Simulation summary

gaseous TeH(NiPr2), name: (diisopropylamido)hydridotellurium / binary-encounter-Bethe (BEB) theory on Hartree-Fock orbitals with an ωB97M-V threshold (remark: not checked against measurements) / total electron-impact ionization cross section at 70 eV 23.7 Å² / total electron-impact ionization cross section at 100 eV 22.8 Å² / total electron-impact ionization cross section at 200 eV 17.7 Å² / total electron-impact ionization cross section at 500 eV 10.2 Å² / total electron-impact ionization cross section at 1000 eV 6.15 Å²